Computed values

Compound	Space group	Case	Method	Volume [Å³ per atom]
BIn4P3Sb2	Cm	-	DFT-r2SCAN	25.7
ScTaO2	R3m	-	DFT-r2SCAN	11.4
AuCdCuGeS3Te	P1	under 2 GPa	MACE-MPA-0 (machine-learned potential)	23.0
Au3Ba2Ga	Pmm2	-	DFT-PBEsol	27.0